First-principles data

We ran DFT-PBEsol on Al4Ni3 (C2/m, no. 12) and found that its shortest interatomic distance is 2.375 Å.

We ran HSE06@PBE on Sb6Se4Te5 (P1) (remark: doubtful: the step to a band edge, which was taken from another method's bands, may not hold here) and found that its calculated energy separation between the highest filled and lowest empty states is 0.070 eV.